Simulation summary

r2SCAN with HSE06 band edges predicts that N(O) in ordered Ga₁.₇₅Al₀.₂₅O₃ in P1̄ (2i, frac. coords. 0.29 0.06 0.28, growth conditions minimizing the defect's E_form) has a formation energy for E_F in the middle of the band gap of 2.60 eV.